{"compound": "MgZrPd2", "space_group": "Cmmm", "method": "revTPSS", "density of electronic states g(E) within roughly 0.2 eV on either side of the Fermi level [states/eV per atom]": 0.655}
{"compound": "Cs2TeCl4Br2", "space_group": "I4/mmm", "method": "PBEsol", "CBM effective mass [m₀]": 0.52}
{"compound": "Pd3InSn2", "space_group": "P-6m2", "method": "RPA@r2SCAN", "E_rel (reference: P6/mmm ordering, 60% unlike pairs) [meV atom⁻¹]": 59.79}
{"compound": "C2H8CdI2N4Se2", "space_group": "P21/c", "system": "on the lattice of C2H8CdI2N4S2", "method": "HSE06+D3", "calculated band gap [eV]": 4.05}
{"compound": "TaW2S2Se4", "space_group": "P3m1", "method": "HSE06+D3(BJ)", "density of electronic states g(E) within roughly 0.2 eV on either side of the Fermi level [states/eV per atom]": 0.229}
{"compound": "V2Pd3Au3", "space_group": "Fmmm", "method": "r2SCAN+rVV10", "mean atomic volume [A^3/atom]": 15.6}
{"compound": "Pb2STe", "space_group": "C2/m", "method": "r²SCAN", "configurational energy (C2/m ordering taken as zero) [meV atom⁻¹]": -15.59}
{"compound": "Fe3As2O8", "space_group": "P-1", "method": "SCAN+rVV10", "largest on-site spin moment [μB]": 3.661}
{"compound": "Hg4Se3Te", "space_group": "R3m", "system": "(0001) plane strained biaxially by -2%", "method": "r²SCAN", "length of lattice vector a [angstrom]": 4.360, "lattice parameter c [angstrom]": 44.36, "theoretical density [g cm⁻³]": 7.958, "average nearest-neighbor distance ⟨dNN⟩ [angstrom]": 2.679, "distance from mercury to the closest atom in its first coordination shell [angstrom]": 2.642, "maximum distance from Hg to its first-shell neighbors [angstrom]": 2.822}
{"compound": "Sr3Zn4Si2", "space_group": "C2/m", "method": "PBEsol+D3(BJ)", "density of electronic states g(E) within roughly 0.2 eV on either side of the Fermi level [states/eV per atom]": 0.480}
{"compound": "monoclinic AlNbO4", "space_group": "C2/m", "system": "[010] axis strained uniaxially by +1.6%", "method": "PBEsol", "mean atomic volume [A^3/atom]": 11.8}
{"compound": "InGa2Al3Sb6", "space_group": "R3", "method": "PBEsol", "heat of formation [eV/atom]": -0.09}
{"compound": "Ni3AuCu2Sn2", "space_group": "Amm2", "system": "+3% uniaxial strain along [001], other dimensions held", "method": "PBEsol", "density of electronic states g(E) within roughly 0.2 eV on either side of the Fermi level [states/eV per atom]": 0.573, "strain energy Es [meV atom⁻¹]": 6.753, "applied uniaxial stress (σ > 0 for tension) [GPa]": 5.361}
{"compound": "Cr3Pd", "space_group": "Pm-3n", "method": "PBEsol", "heat of formation [eV/atom]": 0.20}
{"compound": "Fe2Rh5Ni", "space_group": "I4/mmm", "method": "r²SCAN", "remark": "doubtful", "length of lattice vector a [angstrom]": 5.358, "lattice parameter c [angstrom]": 7.315, "theoretical density [g cm⁻³]": 10.83, "average nearest-neighbor distance ⟨dNN⟩ [angstrom]": 2.633}
{"compound": "In4N2AsSb", "space_group": "Pmm2", "method": "LDA", "heat of formation [eV/atom]": 0.08}